| Formula | Space group | System | measured | Functional | Remark | Result |
|---|---|---|---|---|---|---|
| cubic CoPb | No. 221 | on the lattice of CoSn | - | PBEsol | - | electronic density of states near the Fermi level (within about 0.2 eV) 1.042 states/eV per atom; average vF 2.787 10⁵ m/s; DOS spin polarization near EF -55.79 %; G_VRH 25.77 GPa; Young's modulus (Voigt–Reuss–Hill average) 73.95 GPa; elastic stiffness constant C11 220.5 GPa |
| trigonal TiTeSe | No. 156 | on the lattice of PdTeSe | - | rev-vdW-DF2 | doubtful | electronic density of states near the Fermi level (within about 0.2 eV) 0.567 states/eV per atom |
| cubic Mn4N | No. 221 | - | ordered moment = 0.9 μB (for Mn, face-centre Mn site, antiparallel to corner Mn) | BLYP | doubtful | electronic density of states near the Fermi level (within about 0.2 eV) 1.093 states/eV per atom; DOS spin polarization near EF 54.24 %; largest on-site spin moment 3.342 Bohr magnetons |
| WTi3Si4 | Pmm2 | - | - | r2SCAN | doubtful: the average over energy may be far from the value at the Fermi level itself, and can even change the other way | electronic density of states near the Fermi level (within about 0.2 eV) 0.443 states/eV per atom |
| orthorhombic CdZn9 | No. 38 | at 7.5 GPa | - | PBEsol | - | electronic density of states near the Fermi level (within about 0.2 eV) 0.202 states/eV per atom |
| hexagonal BiTaAs2Cl2 | No. 187 | - | - | r2SCAN+rVV10 | - | electronic density of states near the Fermi level (within about 0.2 eV) 0.487 states/eV per atom |
| InGaNSb | R3m | +2% biaxial strain in the (0001) plane, other dimensions held | - | PBE | - | electronic density of states near the Fermi level (within about 0.2 eV) 0.197 states/eV per atom; direction-averaged in-plane stress σip (positive for tension) 2.650 GPa |
| orthorhombic TiSi | No. 65 | +2.25% biaxial strain in the (001) plane, other dimensions held | - | r2SCAN | - | electronic density of states near the Fermi level (within about 0.2 eV) 0.537 states/eV per atom; E_strained − E_unstrained 12.99 meV per atom; direction-averaged in-plane stress σip (positive for tension) 6.059 GPa |
| orthorhombic HfTiSi4 | No. 38 | +2.4% uniaxial strain along [100], other dimensions held | - | LDA | - | electronic density of states near the Fermi level (within about 0.2 eV) 0.246 states/eV per atom |
| orthorhombic Ta2MoCN2 | No. 38 | - | - | r2SCAN | - | electronic density of states near the Fermi level (within about 0.2 eV) 0.166 states/eV per atom |
| orthorhombic Cu2NiSn | No. 59 | +4.5% biaxial strain in the (001) plane, other dimensions held | - | PBEsol | - | electronic density of states near the Fermi level (within about 0.2 eV) 0.461 states/eV per atom; E_strained − E_unstrained 48.95 meV per atom; direction-averaged in-plane stress σip (positive for tension) 11.75 GPa |
| tetragonal Fe2Pt3Ni3 | No. 99 | - | - | PBE | - | electronic density of states near the Fermi level (within about 0.2 eV) 0.837 states/eV per atom; DOS spin polarization near EF -53.75 %; largest on-site spin moment 3.057 Bohr magnetons |
| monoclinic Ta3Ge4Si2 | No. 5 | - | - | WC | - | electronic density of states near the Fermi level (within about 0.2 eV) 0.387 states/eV per atom |
| rhombohedral LaY | No. 166 | - | - | WC | - | electronic density of states near the Fermi level (within about 0.2 eV) 1.291 states/eV per atom; average vF 3.280 10⁵ m/s |
| Sr2MnPtO6 | P4/mmm | - | - | PBE | - | electronic density of states near the Fermi level (within about 0.2 eV) 0.566 states/eV per atom; DOS spin polarization near EF 16.85 % |
| orthorhombic Ag3Cu2NiSn2 | No. 25 | -2.25% biaxial strain in the (001) plane, other dimensions held | - | PBEsol | - | electronic density of states near the Fermi level (within about 0.2 eV) 0.326 states/eV per atom; E_strained − E_unstrained 15.11 meV per atom; direction-averaged in-plane stress σip (positive for tension) -7.034 GPa |
| orthorhombic WTiSi2 | No. 26 | -1% uniaxial strain along [001] | - | PBEsol | - | electronic density of states near the Fermi level (within about 0.2 eV) 0.690 states/eV per atom; E_strained − E_unstrained 0.839 meV per atom; uniaxial stress (+ tensile, − compressive) -1.837 GPa |
| trigonal Cd2FeClBr5 | No. 156 | -2.25% biaxial strain in the (0001) plane, other dimensions held | - | rVV10 | - | electronic density of states near the Fermi level (within about 0.2 eV) 0.363 states/eV per atom; DOS spin polarization near EF -100 %; largest on-site spin moment 3.474 Bohr magnetons; E_strained − E_unstrained 6.757 meV per atom; direction-averaged in-plane stress σip (positive for tension) -1.886 GPa |
| CoPt2Si6 | I4/mmm | - | - | r2SCAN | - | electronic density of states near the Fermi level (within about 0.2 eV) 0.146 states/eV per atom |
| hexagonal LaZn3C2 | No. 191 | - | - | revPBE | doubtful | electronic density of states near the Fermi level (within about 0.2 eV) 0.381 states/eV per atom |
| W4Te3S5 | - | sheet, -0.75% biaxial strain in its plane | - | SCAN | - | electronic density of states near the Fermi level (within about 0.2 eV) 0.220 states/eV per atom |
| cubic RuNi2Al | No. 225 | on the lattice of MnNi2Al | - | WC | - | electronic density of states near the Fermi level (within about 0.2 eV) 1.449 states/eV per atom; average vF 1.422 10⁵ m/s; DOS spin polarization near EF -39.05 %; largest on-site spin moment 0.404 Bohr magnetons |
| HfV2WN2 | P4mm | - | - | PW91 | - | electronic density of states near the Fermi level (within about 0.2 eV) 0.560 states/eV per atom |
| CaCuO2 | P4/mmm | +2.4% biaxial strain in the (001) plane | - | LDA | - | electronic density of states near the Fermi level (within about 0.2 eV) 0.190 states/eV per atom; average vF 6.314 10⁵ m/s; E_strained − E_unstrained 18.72 meV per atom; direction-averaged in-plane stress σip (positive for tension) 11.35 GPa |